Within HSE06 with spin–orbit coupling, GaAs1−xSbx (x = 0.75)/Al0.4375Ga0.5625As0.5Sb0.5 on a (001) InP substrate is found to have a CBO (Al0.4375Ga0.5625As0.5Sb0.5 − GaAs0.25Sb0.75) of 0.252 eV, a VBO (GaAs0.25Sb0.75 − Al0.4375Ga0.5625As0.5Sb0.5) of 0.457 eV, a computed bandgap of GaAs0.25Sb0.75 of 0.634 eV and a computed bandgap of Al0.4375Ga0.5625As0.5Sb0.5 of 1.34 eV.
Hg0.25Mg0.75S0.875Te0.125/GaAs0.1875P0.375Sb0.4375 on a (110) Ge0.9375Sn0.0625 substrate was studied in HSE06 with spin–orbit coupling (remark: this method failed a lab check: barrier for electrons), where its CBO (GaAs0.1875P0.375Sb0.4375 − Hg0.25Mg0.75S0.875Te0.125) equals 0.384 eV.
ZnO/Mg0.0625Cd0.25Zn0.6875O on a (10−10) ZnO substrate was studied in HSE06 with spin–orbit coupling, where its CBO (Mg0.0625Cd0.25Zn0.6875O − ZnO) equals -0.406 eV, its computed bandgap of ZnO equals 2.47 eV and its computed bandgap of Mg0.0625Cd0.25Zn0.6875O equals 2.00 eV.
GaAs1−xSbx (x = 0.75)/In0.1875Al0.25Ga0.5625As0.3125Sb0.6875 on a (001) GaSb substrate was studied in HSE06 with spin–orbit coupling, where its CBO (In0.1875Al0.25Ga0.5625As0.3125Sb0.6875 − GaAs0.25Sb0.75) equals 0.148 eV, its VBO (GaAs0.25Sb0.75 − In0.1875Al0.25Ga0.5625As0.3125Sb0.6875) equals 0.172 eV, its computed bandgap of GaAs0.25Sb0.75 equals 0.325 eV and its computed bandgap of In0.1875Al0.25Ga0.5625As0.3125Sb0.6875 equals 0.645 eV.
Within a dielectric-dependent hybrid with spin–orbit coupling, β-Al0.25In0.5Ga1.25O3/β-Al1.25In0.25Ga0.5O3 on a (010) β-Ga2O3 substrate is found to have a CBO (β-Al1.25In0.25Ga0.5O3 − β-Al0.25In0.5Ga1.25O3) of 1.09 eV, a computed bandgap of β-Al0.25In0.5Ga1.25O3 of 4.58 eV and a computed bandgap of β-Al1.25In0.25Ga0.5O3 of 5.92 eV.
Within HSE06 with spin–orbit coupling, ZnxCd1−xSe (x = 0.25)/CdxMg1−xSe (x = 0.125) on a (001) Zn0.25Cd0.75Se substrate is found to have a CBO (Cd0.125Mg0.875Se − Zn0.25Cd0.75Se) of 0.916 eV, a VBO (Zn0.25Cd0.75Se − Cd0.125Mg0.875Se) of 0.668 eV, a computed bandgap of Zn0.25Cd0.75Se of 1.54 eV and a computed bandgap of Cd0.125Mg0.875Se of 3.12 eV.
Within a dielectric-dependent hybrid with spin–orbit coupling, K0.5Ag0.5Nb0.5Sb0.5O3/KTaO3 on GdScO3(001) (remark: this method failed a lab check: barrier for electrons) is found to have a CBO (KTaO3 − K0.5Ag0.5Nb0.5Sb0.5O3) of -0.611 eV.
Within HSE06 with spin–orbit coupling, InxGa1−xSb (x = 0.1875)/InxAl1−xSb (x = 0.1875) on a (001) In0.25Al0.75Sb substrate is found to have a CBO (In0.1875Al0.8125Sb − In0.1875Ga0.8125Sb) of 0.798 eV, a VBO (In0.1875Ga0.8125Sb − In0.1875Al0.8125Sb) of 0.414 eV, a computed bandgap of In0.1875Ga0.8125Sb of 0.232 eV and a computed bandgap of In0.1875Al0.8125Sb of 1.44 eV.
LaInO3/BiYO3 on a (001) BiYO3 substrate was studied in a dielectric-dependent hybrid with spin–orbit coupling (remark: this method failed a lab check: barrier for electrons), where its CBO (BiYO3 − LaInO3) equals -0.151 eV.
Si1−xGex (x = 0.40625)/Ge1−xSnx (x = 0.125) on a (001) Ge substrate was studied in HSE06 with spin–orbit coupling, where its CBO (Ge0.875Sn0.125 − Si0.59375Ge0.40625) equals 0.352 eV, its VBO (Si0.59375Ge0.40625 − Ge0.875Sn0.125) equals -0.582 eV and its computed bandgap of Si0.59375Ge0.40625 equals 0.614 eV.
Within HSE06 with spin–orbit coupling, Ge/Si1−xGex (x = 0.59375) on a (110) Si0.40625Ge0.59375 substrate is found to have a CBO (Si0.40625Ge0.59375 − Ge) of -0.0524 eV, a VBO (Ge − Si0.40625Ge0.59375) of 0.430 eV, a computed bandgap of Ge of 0.589 eV and a computed bandgap of Si0.40625Ge0.59375 of 0.967 eV.
Within HSE06 with spin–orbit coupling, Ge/Ge0.96875Sn0.03125 on Si0.3125Ge0.6875(001) is found to have a CBO (Ge0.96875Sn0.03125 − Ge) of -0.0447 eV, a VBO (Ge − Ge0.96875Sn0.03125) of -0.0704 eV, a computed bandgap of Ge of 0.699 eV and a computed bandgap of Ge0.96875Sn0.03125 of 0.584 eV.
GaSb/AlSb on a (110) GaAs0.1Sb0.9 substrate was studied in HSE06 with spin–orbit coupling, where its CBO (AlSb − GaSb) equals 0.217 eV, its VBO (GaSb − AlSb) equals 0.421 eV, its computed bandgap of GaSb equals 0.647 eV and its computed bandgap of AlSb equals 1.28 eV. Experimentally, the interface of GaSb with AlSb has a conduction band offset of 0.487 eV (AlSb's edge is the higher, 300 K) and a valence band offset of 0.4 eV (GaSb's edge is the higher, superlattice).
Within a dielectric-dependent hybrid with spin–orbit coupling, LaAlxSc1−xO3 (x = 0.25)/SrHfxGe1−xO3 (x = 0.5) on a (001) SrTiO3 substrate (remark: this method failed a lab check: barrier for electrons) is found to have a CBO (SrHf0.5Ge0.5O3 − LaAl0.25Sc0.75O3) of 0.388 eV.
Within a dielectric-dependent hybrid with spin–orbit coupling, KNbO3/BaTiO3 on a (001) KNbO3 substrate (remark: this method failed a lab check: barrier for electrons) is found to have a CBO (BaTiO3 − KNbO3) of 0.438 eV.
Ge/Si0.625Ge0.25Sn0.125 on a (001) Si0.5Ge0.5 substrate was studied in HSE06 with spin–orbit coupling, where its CBO (Si0.625Ge0.25Sn0.125 − Ge) equals -0.297 eV, its VBO (Ge − Si0.625Ge0.25Sn0.125) equals 0.333 eV, its computed bandgap of Ge equals 0.681 eV and its computed bandgap of Si0.625Ge0.25Sn0.125 equals 0.717 eV.
Within HSE06 with spin–orbit coupling, ZnS1−xTex (x = 0.125)/ZnS1−xTex (x = 0.4375) on a (001) GaAs substrate is found to have a CBO (ZnS0.5625Te0.4375 − ZnS0.875Te0.125) of 0.231 eV, a VBO (ZnS0.875Te0.125 − ZnS0.5625Te0.4375) of -0.470 eV, a computed bandgap of ZnS0.875Te0.125 of 2.44 eV and a computed bandgap of ZnS0.5625Te0.4375 of 2.20 eV.
GaAs0.875P0.125/AlAs0.5P0.5 on AlAs0.6875P0.3125(001) was studied in HSE06 with spin–orbit coupling, where its CBO (AlAs0.5P0.5 − GaAs0.875P0.125) equals -0.255 eV, its VBO (GaAs0.875P0.125 − AlAs0.5P0.5) equals 0.774 eV, its computed bandgap of GaAs0.875P0.125 equals 1.49 eV and its computed bandgap of AlAs0.5P0.5 equals 2.01 eV.
Ge/Si1−xGex (x = 0.96875) on a (001) Si substrate was studied in HSE06 with spin–orbit coupling, where its CBO (Si0.03125Ge0.96875 − Ge) equals -0.0173 eV, its VBO (Ge − Si0.03125Ge0.96875) equals 0.0449 eV, its computed bandgap of Ge equals 0.455 eV and its computed bandgap of Si0.03125Ge0.96875 equals 0.483 eV.
Ge/Si on a (001) Si0.5625Ge0.4375 substrate was studied in HSE06 with spin–orbit coupling, where its CBO (Si − Ge) equals -0.658 eV, its VBO (Ge − Si) equals 0.820 eV, its computed bandgap of Ge equals 0.672 eV and its computed bandgap of Si equals 0.835 eV. Measurements on the interface of Si with Ge find a conduction band offset of 0.15 eV (in size, n-N heterojunction, current-voltage) and a valence band offset of 0.83 eV (Ge's edge is the higher, (100) face, pseudomorphic, strained Ge on Si substrate, X-ray photoelectron spectroscopy).
In0.25Ga0.75Sb/Al0.3125Ga0.6875Sb on InAs(001) was studied in HSE06 with spin–orbit coupling, where its CBO (Al0.3125Ga0.6875Sb − In0.25Ga0.75Sb) equals 0.371 eV, its VBO (In0.25Ga0.75Sb − Al0.3125Ga0.6875Sb) equals 0.213 eV, its computed bandgap of In0.25Ga0.75Sb equals 0.411 eV and its computed bandgap of Al0.3125Ga0.6875Sb equals 0.996 eV.
GaAs/Al0.9375Ga0.0625As0.6875P0.3125 on a (001) GaAs substrate was studied in HSE06 with spin–orbit coupling, where its CBO (Al0.9375Ga0.0625As0.6875P0.3125 − GaAs) equals -0.0286 eV, its VBO (GaAs − Al0.9375Ga0.0625As0.6875P0.3125) equals 0.648 eV, its computed bandgap of GaAs equals 1.30 eV and its computed bandgap of Al0.9375Ga0.0625As0.6875P0.3125 equals 1.92 eV.
Within HSE06 with spin–orbit coupling, Al0.3125Ga0.6875P/In0.1875Ga0.8125P on GaP(001) is found to have a CBO (In0.1875Ga0.8125P − Al0.3125Ga0.6875P) of 0.129 eV, a VBO (Al0.3125Ga0.6875P − In0.1875Ga0.8125P) of -0.272 eV, a computed bandgap of Al0.3125Ga0.6875P of 2.22 eV and a computed bandgap of In0.1875Ga0.8125P of 2.07 eV.
GaSb/Hg0.3125Zn0.125Cd0.375Mg0.1875Se on GaSb(110) was studied in HSE06 with spin–orbit coupling (remark: this method failed a lab check: barrier for electrons), where its CBO (Hg0.3125Zn0.125Cd0.375Mg0.1875Se − GaSb) equals -0.780 eV.
In0.4375Ga0.5625As/In0.6875Al0.125Ga0.1875As on InP(001) was studied in HSE06 with spin–orbit coupling, where its CBO (In0.6875Al0.125Ga0.1875As − In0.4375Ga0.5625As) equals 0.0415 eV, its VBO (In0.4375Ga0.5625As − In0.6875Al0.125Ga0.1875As) equals 0.0390 eV, its computed bandgap of In0.4375Ga0.5625As equals 0.627 eV and its computed bandgap of In0.6875Al0.125Ga0.1875As equals 0.708 eV.
Within HSE06 with spin–orbit coupling, AlxGa1−xSb (x = 0.5)/InAs on a (001) InAs substrate is found to have a CBO (InAs − Al0.5Ga0.5Sb) of -1.29 eV, a VBO (Al0.5Ga0.5Sb − InAs) of 0.409 eV, a computed bandgap of Al0.5Ga0.5Sb of 1.18 eV and a computed bandgap of InAs of 0.300 eV.
Within HSE06 with spin–orbit coupling, ZnSe1−xTex (x = 0.375)/CdS0.6875Se0.1875Te0.125 on a (001) InP substrate is found to have a CBO (CdS0.6875Se0.1875Te0.125 − ZnSe0.625Te0.375) of -0.844 eV, a VBO (ZnSe0.625Te0.375 − CdS0.6875Se0.1875Te0.125) of 0.524 eV, a computed bandgap of ZnSe0.625Te0.375 of 1.84 eV and a computed bandgap of CdS0.6875Se0.1875Te0.125 of 1.52 eV.
Within a dielectric-dependent hybrid with spin–orbit coupling, β-(AlxGa1−x)2O3 (x = 0.125)/β-(AlxGa1−x)2O3 (x = 0.375) on a (010) β-Al0.75Ga1.25O3 substrate is found to have a CBO (β-Al0.75Ga1.25O3 − β-Al0.25Ga1.75O3) of 0.556 eV, a computed bandgap of β-Al0.25Ga1.75O3 of 5.42 eV and a computed bandgap of β-Al0.75Ga1.25O3 of 5.97 eV.
Within HSE06 with spin–orbit coupling, AlxGa1−xSb (x = 0.5625)/InxGa1−xSb (x = 0.0625) on a (110) GaSb substrate is found to have a CBO (In0.0625Ga0.9375Sb − Al0.5625Ga0.4375Sb) of -0.420 eV, a VBO (Al0.5625Ga0.4375Sb − In0.0625Ga0.9375Sb) of -0.266 eV, a computed bandgap of Al0.5625Ga0.4375Sb of 1.20 eV and a computed bandgap of In0.0625Ga0.9375Sb of 0.510 eV.
Within HSE06 with spin–orbit coupling, GaSb/In0.1875Ga0.8125As0.1875Sb0.8125 on GaSb(001) is found to have a CBO (In0.1875Ga0.8125As0.1875Sb0.8125 − GaSb) of -0.296 eV, a VBO (GaSb − In0.1875Ga0.8125As0.1875Sb0.8125) of 0.0507 eV, a computed bandgap of GaSb of 0.589 eV and a computed bandgap of In0.1875Ga0.8125As0.1875Sb0.8125 of 0.344 eV.
Within HSE06 with spin–orbit coupling, In0.8125Ga0.1875As0.0625P0.9375/In0.6875Al0.3125As0.5P0.5 on a (001) InP substrate is found to have a CBO (In0.6875Al0.3125As0.5P0.5 − In0.8125Ga0.1875As0.0625P0.9375) of 0.164 eV, a VBO (In0.8125Ga0.1875As0.0625P0.9375 − In0.6875Al0.3125As0.5P0.5) of -0.0277 eV, a computed bandgap of In0.8125Ga0.1875As0.0625P0.9375 of 1.32 eV and a computed bandgap of In0.6875Al0.3125As0.5P0.5 of 1.45 eV.
AlAs1−xSbx (x = 0.9375)/GaSb on a (001) GaSb substrate was studied in HSE06 with spin–orbit coupling, where its CBO (GaSb − AlAs0.0625Sb0.9375) equals -0.419 eV, its VBO (AlAs0.0625Sb0.9375 − GaSb) equals -0.493 eV, its computed bandgap of AlAs0.0625Sb0.9375 equals 1.50 eV and its computed bandgap of GaSb equals 0.589 eV.